Formula	Case	Functional	Substitution energy E_sub [eV]
9R-barium ruthenate	Ca replacing Ba (site 2 of 2), 1 of 6 replaced	PET-OMAD-S (machine-learned potential)	0.59